Calculated properties

Q: What does B2GP-PLYP-D3(BJ)//ωB97X-D3(BJ) give for gas-phase negative ion formation via e⁻ + ZrCl(NH2) → Zr(NH2) + Cl⁻ (remark: not checked against measurements; a ground state's spin is unsure; spin-contaminated)?
A: The thermochemical threshold energy at 0 K is 1.72 eV.

Task: estimate the r²SCAN-D4//ωB97X-D3(BJ) result for the gas-phase dissociative ionization e⁻ + COCl2 → ClCO⁺ + Cl + 2 e⁻ (remark: not checked against measurements).
Answer: thermochemical threshold energy at 0 K 11.73 eV

Q: What does ωB97M-V//ωB97X-D3(BJ) give for the gas-phase dissociative ionization e⁻ + SiF4(py) → SiF3(py) + F⁺ + 2 e⁻ (py: pyridine) (remark: not checked against measurements)?
A: The thermochemical threshold energy at 0 K is 23.10 eV.

Q: What does ωB97M-V//ωB97X-D3(BJ) give for the gas-phase dissociative ionization e⁻ + CH3C≡CH → CH3CC⁺ (rearranged) + H + 2 e⁻ (parent molecule: propyne)?
A: The thermochemical threshold energy at 0 K is 14.14 eV.

Q: What does CCSD(T)//ωB97X-D3(BJ) give for electron-attachment-induced SH loss from gas-phase Ta(SH)3 giving Ta(SH)2⁻ (remark: not checked against measurements; a ground state's spin is unsure; the neutral has a lower form)?
A: The thermochemical threshold energy at 0 K is 2.50 eV.

Task: estimate the B2GP-PLYP-D3(BJ)//ωB97X-D3(BJ) result for the gas-phase electron-impact dissociative ionization e + BCl2(NSi2H6) → BCl2⁺ + NSi2H6 + 2e (remark: not checked against measurements).
Answer: thermochemical threshold energy at 0 K 13.16 eV

Task: estimate the r²SCAN-D4//ωB97X-D3(BJ) result for the gas-phase ion-pair formation e⁻ + ZnMe(OAc) → ZnMe⁺ + OAc⁻ + e⁻ (remark: not checked against measurements).
Answer: thermochemical threshold energy at 0 K 8.77 eV

Task: estimate the PBE0-D3(BJ)//ωB97X-D3(BJ) result for the gas-phase dissociative ionization e⁻ + GaCl3(SMe2) → GaCl2(SMe2)⁺ + Cl + 2 e⁻ (remark: not checked against measurements).
Answer: thermochemical threshold energy at 0 K 10.81 eV